First-principles data

formula & case & method & remark & removal energy (at the easiest site found, with any ligands taken from the surface) [eV] \\
\hline
initially clean InP(110) after adsorption of 16.3 Cl atoms per nm² & removal of one surface atom as InCl3(g), in-plane supercell area: 1.47 nm2 & r2SCAN+rVV10 & not checked against measurements; a rebuilt layer, which a real surface needn't reach; an upper bound & 2.01 \\
Si(111):H (one H per top Si atom) after 7.8 nm⁻² of the H is displaced by F & removal of one surface atom as SiF(g), in-plane supercell area: 1.15 nm2 & HSE06//r2SCAN+rVV10 & not checked against measurements; an upper bound & 6.03 \\
initially bare Si0.5Ge0.5(100), with buckled dimers (p(2×2)), after adsorbing 4.9 HF per nm² & removal of one surface atom as SiF3(g), 1.23 nm² cell & RPBE//r2SCAN+rVV10 & not checked against measurements; a rebuilt layer, which a real surface needn't reach; an upper bound; one random arrangement of the alloy & 2.75 \\
initially unpassivated aluminum (111) surface with oxygen adsorbed to an areal density of 21.8 atoms/nm² & removal of one surface atom as Al(g), in-plane supercell area: 0.83 nm2 & rev-vdW-DF2//r2SCAN+rVV10 & not checked against measurements; a rebuilt layer, which a real surface needn't reach; an upper bound & 5.16 \\
hydroxylated wurtzite ZnO(0001) with 5.6 bridging OH per nm², after adsorbing 1.8 HCl per nm² & removal of one surface atom as H2O(g), in-plane supercell area: 1.08 nm2 & HSE06//r2SCAN+rVV10 & not checked against measurements; a rebuilt layer, which a real surface needn't reach; an upper bound; the polar slab has an unscreened field & 1.09 \\
clean (10-10) surface of GaN following HCl adsorption to a coverage of 9.1 molecules/nm² & removal of one surface atom as NH3(g), in-plane supercell area: 0.99 nm2 & rev-vdW-DF2//r2SCAN+rVV10 & not checked against measurements; a rebuilt layer, which a real surface needn't reach; an upper bound & 0.74 \\
initially unpassivated silver (111) surface with iodine adsorbed to an areal density of 3.5 atoms/nm² & removal of one surface atom as Ag(g), in-plane supercell area: 0.86 nm2 & RPBE//r2SCAN+rVV10 & not checked against measurements; an upper bound & 2.27 \\
rearranged form of amorphous Al2O3 with F, after adsorbing 1.8 HF per nm² & removal of one surface atom as AlF3(g), 1.11 nm² cell & r2SCAN+rVV10 & not checked against measurements; a rebuilt layer, which a real surface needn't reach; an upper bound; one patch of a glass that a learned potential made & 3.27 \\